Calculated properties

According to harmonic transition-state theory on rev-vdW-DF2, the step H₂O* + Br* → HBr* + OH* on Mo(321) with a preadsorbed Br coverage of 6.3 nm⁻² (1.11 nm² of surface per periodic cell) (remark: this method missed its lab check on clean surfaces' barriers; the saddle has no imaginary mode on a rigid slab; the saddle is mainly another motion than the bond's breaking) has a log10 of the forward rate constant in s⁻¹ (200 °C, per site at unit coverages) of 4.3, a log10 of the forward rate constant in s⁻¹ (300 °C, per site at unit coverages) of 5.7, a log10 of the forward rate constant in s⁻¹ (400 °C, per site at unit coverages) of 6.8 and a log10 of the backward rate constant in s⁻¹ (300 °C, per site at unit coverages) of 9.4.
According to HSE06, the point defect Ru_Ga in wurtzite gallium nitride in P6₃mc (charge -1, spin 2, about Cs symmetry, nucleus: Ga with 4 N at 1.95 Å, 5.22 Å from the atom with the most spin) (remark: the ground state is unsure) has a quadrupole coupling eQVzz/h of ⁶⁹Ga of -0.61 MHz, a net spin on the atom (in its Voronoi cell) of 0.003 electrons, a net s spin on the atom (in its PAW sphere) of 0.001 electrons and a net p spin on the atom (in its PAW sphere) of 0.002 electrons.